According to PBEsol, SnCdAg2STe3 (space group Cc) has a volume of 30.2 Å³ per atom.